1. amorphous mixed oxide of indium, gallium and zinc in the atomic proportions 1:3:2, O atom (bonded to 2 Ga and 1 Zn; 2.64 Å from the defect) at interstitial H (charge +1; as a hydroxyl; nearest metals Zn at 2.4 Å, Zn at 2.5 Å, Ga at 2.6 Å, Zn at 2.7 Å and In at 2.7 Å): DFT (r2SCAN) (remark: such values missed their lab check; a learned potential made the glass) C_Q(¹⁷O) 4.63 MHz, quadrupolar asymmetry parameter η$_{Q}$ 0.60
2. a free-standing (111) film of 5 cation layers cut from non-polar orthorhombic (Pbcn) HfO2, indexed on a 4.9 × 5.7 × 5.2 Å cell, at -1.5% biaxial strain, bare: r2SCAN+rVV10 (remark: not checked against measurements; the film left that phase as it relaxed, and what it became depends on the search) cation Bader charge averaged over cation layer 1 on both sides (layer 1 = outermost) 2.61 e, cation Bader charge averaged over cation layer 2 on both sides (layer 1 = outermost) 2.65 e, cation Bader charge averaged over cation layer 3 on both sides (layer 1 = outermost) 2.64 e
3. Si(001)-(2×1):H with one P atom immediately below the reaction site, which is itself not part of the H coverage, reaction Si2H6(g) → SiH3* + SiH3* (dissociative adsorption) at the two atoms of one dimer (bare Si and bare Si), 2.36 nm² slab cell: HSE06-D3(BJ)//r2SCAN+rVV10 (remark: not checked against measurements) adsorption energy before reaction (negative if bound) -0.64 eV
4. amorphous mixed oxide of indium, gallium and zinc in the atomic proportions 4:2:3, In atom (bonded to 6 O at 2.11 to 2.34 Å), sample 3, generated by quenching, no defect introduced: LAK on r2SCAN geometries (remark: such values missed their lab check, which had only other elements; a learned potential made the glass) indium-115 quadrupolar coupling C_Q -226 MHz
5. 4H-SiC (P6$_{3}$mc, no. 186), Rh$_{\mathrm{Si}}$, 4H, hexagonal silicon site, +1 charge state, defect density 1e20 cm⁻³, electron-phonon scattering neglected: r2SCAN + T-matrix and Boltzmann transport (remark: this method missed its lab check on dopants that give free carriers) ⟨τ$_{ph}$-def⁻¹⟩ at 2 THz (mass difference only) 0.63 ns⁻¹, ⟨τ$_{ph}$-def⁻¹⟩ at 3 THz (mass difference only) 4.5 ns⁻¹, ⟨τ$_{ph}$-def⁻¹⟩ at 4 THz (mass difference only) 26 ns⁻¹, ⟨τ$_{ph}$-def⁻¹⟩ at 6 THz (mass difference only) 360 ns⁻¹, ⟨τ$_{ph}$-def⁻¹⟩ at 8 THz (mass difference only) 89 ns⁻¹, ⟨τ$_{ph}$-def⁻¹⟩ at 12 THz (mass difference only) 63 ns⁻¹
6. HCN adsorbed on Al/Ni-terminated NiAl(110) precovered with 7.5 Al(CH3) per nm², 0.94 nm² cell: rev-vdW-DF2 (remark: an adsorbed state may be short-lived) net QTAIM charge on the adsorbate -1.66 e, adsorbate-induced work function change -0.09 eV, highest harmonic wavenumber of the adsorbate 2790 cm-1
7. insertion HfCl$_{4}$(g) + SiF$_{2}$(g) → Hf(SiClF$_{2}$)Cl$_{3}$(g): ωB97X-D3(BJ) (remark: the bond is only partly broken in the product) Hirshfeld charge at the Hf center of the product 0.54 e, Hirshfeld charge at the Si center of the product 0.36 e
8. Zr–O bond cleavage in Zr(OH)$_{3}$-OZr(OH)$_{3}$ (a cluster model of ZrO$_{2}$) by aqueous NH$_{2}$OH attacking through its O atom, 3 extra explicit H2O, [etchant] = 1 M, direct route, no adduct: ωB97M-V/SMD//B3LYP-D4 (remark: this method missed its lab check; includes the metal's uptake of water; the metal may hold too few waters; forms with a further bridge, which can be much lower, were left out) ΔE$_{el}$(separated reactants → reactant complex) -154.2 kJ mol⁻¹, electronic energy of the transition state relative to the separated reactants (Zr-O forms and Zr-O breaks) -99.3 kJ/mol, electronic energy change from the isolated reactants to the product complex -117.9 kJ mol⁻¹
9. isolated Ta atom adsorbed on the clean α-Al$_{2}$O$_{3}$(0001) surface, unreacted with the surface: DFT (PBEsol) (remark: the same calculation in r2SCAN+rVV10 missed its lab check) energy released on adsorbing a free atom from vacuum (positive if exothermic) 4.06 eV
10. the reaction RhH(PF3)4(g) + 4 O3(g) → Rh(s) + 4 POF3(g) + 1/2 H2(g) + 4 O2(g): CCSD(T) with measured sublimation enthalpies heat of reaction at 298 K (ΔH) -16.57 eV
11. Si, C$_{\mathrm{i}}$-Ge$_{\mathrm{Si}}$, charge +1, spin 1/2, about Cs symmetry, nucleus: Si with 1 C at 1.77 Å and 2 Si at 2.29 Å, 1.77 Å from the atom with the most spin: DD-PBE0 on HSE06 geometries (remark: sensitive to the k-mesh; rough, as it's sensitive to the k-mesh; the isotropic part lacks core polarization) isotropic part of the ²⁹Si hyperfine tensor 27.7 MHz, anisotropic part b of the silicon-29 hyperfine interaction (where A∥ = a + 2b) 0.11 MHz
12. an isolated pair of neutral C and Sr atoms, lowest electronic state found, classical scattering by the repulsive part of the potential, C striking Sr at rest, by laboratory energy: scalar-relativistic r2SCAN (remark: not checked against measurements) nuclear stopping cross section at 114 eV 60.7 eV Å², nuclear stopping cross section at 341 eV 105 eV Å², nuclear stopping cross section at 1137 eV 158 eV Å², nuclear stopping cross section at 3411 eV 202 eV Å²
13. polar orthorhombic (space group No. 29) ZrO$_{2}$ with Ge on 6.25% of cation sites, the dopants arranged to fill adjacent cation planes normal to c in turn, Zr$_{30}$Ge$_{2}$O$_{64}$ cell, zero applied stress, homogeneous P reversal with polar → spacer and spacer → polar layer transformation: DFT (r2SCAN) (remark: the same calculation in r2SCAN+rVV10 missed its lab check; real films switch at far lower fields) intrinsic E$_{c}$ from the steepest slope of the path (forward) 4.1 MV/cm, intrinsic coercive field from the maximum slope of the switching path, backward 6.7 MV/cm
14. hydrolysis of the Al–Sb bond in the AlSb cluster model Al(OH)$_{2}$(H$_{2}$O)-SbH$_{2}$ by H2O in aqueous solution, neat H₂O, hydrolytic route, 3 added explicit H₂O: LC-ωPBE-D3(BJ)/SMD//B3LYP-D4 (remark: this method missed its lab check; the change with temperature is unreliable; the metal has fewer neighbors than in many solids, so may react far more easily than its film; the metal may hold too few waters; ωB97M-V's barriers on metals are below measured ones) common logarithm of the transition-state theory (TST) rate per bond per second in pure water at 80 °C 8.3, common logarithm of the transition-state theory (TST) rate per bond per second in pure water at 160 °C 7.8
15. cyclo[CCCHCHCH]* to CHCHCHCC* over Si-terminated NbSi$_{2}$(10$\bar{1}$2): r2SCAN+rVV10//rev-vdW-DF2 (remark: not checked against measurements; the surface itself rearranges) Δ$_{r}$E for separately adsorbed species 0.08 eV
16. decomposition of adsorbed SiF$_{2}$I to adsorbed SiF$_{2}$ and adsorbed I on the silicon-terminated (10$\bar{1}$1) face of hexagonal MoSi$_{2}$: rev-vdW-DF2 (remark: the surface itself rearranges) transition-state Si–I bond length for the bond being broken 3.02 angstrom, magnitude of the imaginary vibrational wavenumber at the saddle point, slab kept rigid 126 cm-1, Q$_{ads}$^TS (Bader, net) -0.48 e, ZPE correction to E$_{a}$,fwd -0.01 eV